Calculated properties

| compound | system | theory | remark | H-F distance at the transition state (a bond that the reaction forms) [Å] | Mo-H distance at the transition state (a bond that the reaction forms) [Å] | H-H distance at the transition state (a bond that the reaction breaks) [Å] | Mo-F distance at the transition state (a bond that the reaction breaks) [Å] | lower bound on the transition state's imaginary frequency [cm-1] |
|---|---|---|---|---|---|---|---|---|
| O-MoOF3*-bearing amorphous Ta2O5 surface with 4.7 OH per nm², made by O-H* + MoOF4 → O-MoOF3* + HF | reaction MoOF3* + H2 → MoHOF2* + HF, slab cell with a surface area of 1.27 nm² | r²SCAN+rVV10 | an unconfirmed saddle; one patch of a glass that a learned potential made; the precursor's own reaction is doubtful; the slab has a lower form | 1.27 | 1.91 | 0.87 | 3.53 | 273 |